According to r2SCAN meta-GGA, rhombohedral Sc₄Pd₂CuZn in R3̄m has a L* (CIELAB colour) of 67, a colour parameter a* of 13, a CIE 1976 b* coordinate of 13 and a chroma in the CIE L*a*b* colour space of 18.